Simulation summary

At the PBEsol+D3(BJ) level, trigonal Ca2MgO3 in P-3m1 shows a bulk modulus of 132 GPa. At the MEAM (force field) level, orthorhombic CoCr5 in Cmmm shows a bulk modulus of 188 GPa. According to DFT (PBEsol), monoclinic AgAu2FrK2P2 in C2/m has a bulk modulus of 27 GPa. According to PET-OMat-S (machine-learned potential), BaSrCaLaTe4 in P2/m has a bulk modulus of 38 GPa.